Task: estimate the r2SCAN result for the Au_i[0] defect in Au6CuInSn8 in #164 (48 atoms per supercell).
Answer: maximum atomic displacement in the host lattice 0.384 Å

Task: estimate the HSE06 result for the Hg_i[0] defect in CdHg2Zn3Te6 in #8 (36 atoms per supercell).
Answer: maximum atomic displacement in the host lattice 0.489 Å

Task: estimate the PBEsol result for a neutral As interstitial in Ga4PAs3 in Pm (32-atom cell).
Answer: maximum atomic displacement in the host lattice 1.871 Å

Q: What does r2SCAN give for the Cu_i[0] defect in NbCuSe2 in #186 (32 atoms per supercell)?
A: The maximum atomic displacement in the host lattice is 0.166 Å.